crystal & system & functional & remark & (2+/0) charge transition level below the CBM [eV] & (2+/+) charge transition level below the CBM [eV] & (+/0) charge transition level below the CBM [eV] & (2+/0) charge transition level above the VBM [eV] & (2+/+) charge transition level above the VBM [eV] & (+/0) charge transition level above the VBM [eV] \\
\hline
self-trapped holes (a peroxide at charge +2) in amorphous InGaZnO4 (cooled at 270 K/ps) & on atoms within a few Å of an O site at the top of the valence band, originally bonded to Ga at 1.86 Å, Zn at 1.93 Å, In at 2.09 Å & HSE06 (relaxed in HSE06) & a learned potential made the glass; not checked against measurements, and a related check on crystals missed; one site in one model & 1.84 & 1.63 & 2.06 & 0.83 & 1.05 & 0.62 \\